crystal & case & functional & remark & result \\
\hline
amorphous indium-gallium oxide (1:2 In:Ga) & O atom (neighbours Ga at 1.79 Å (which has 4 O), In at 2.02 Å (5 O), In at 2.12 Å (6 O)), no defects, quench #3, broadening = 1 eV, energy calibrated to expt. ZnO peak & r2SCAN with a full core hole & such values missed their lab check; a learned potential made the glass & O K-edge absorption onset at a cross section of 0.25 Mb 532.22 eV; centroid energy of the O K-edge absorption spectrum between 528 and 548 eV 538.71 eV; position of the 1st of 3 absorption peaks at the O K edge 534.1 eV; O K-edge absorption peak energy (2nd of 3 peaks) 536.1 eV; O K-edge XANES peak position (peak 3 of 3) 539.4 eV \\
amorphous indium-zinc oxide (1:1 In:Zn) & O atom (neighbours Zn at 1.95 Å (which has 4 O), Zn at 2.00 Å (4 O), Zn at 2.02 Å (4 O), In at 2.13 Å (5 O)), no defects, quench #7, broadening = 1 eV, energy calibrated to expt. ZnO peak & r2SCAN with a full core hole & such values missed their lab check; a learned potential made the glass & O K-edge absorption onset at a cross section of 0.25 Mb 532.03 eV; centroid energy of the O K-edge absorption spectrum between 528 and 548 eV 538.67 eV; position of the 1st of 2 absorption peaks at the O K edge 534.1 eV; O K-edge absorption peak energy (2nd of 2 peaks) 544.2 eV \\